Computed values

* fcc Ir (Fm-3m): r2SCAN phonon-limited resistivity at 300 K 5 μΩ cm; vs observed: resistivity = 5.3 μΩ cm (293 K)